α-cristobalite SiO₂(101) with a surface NH₂ density of 4.9 nm⁻², reaction N-H* + SiH(NMe2)3 → N-SiH(NMe2)2* + HNMe2 (first ligand exchange), cell area 1.63 nm²; HSE06-D3(BJ)//r2SCAN+rVV10 (remark: the surface is metastable, as it has a lower form); energy of the slab's lowest unoccupied state relative to the vacuum level after reaction and removal of any gas-phase product -0.71 eV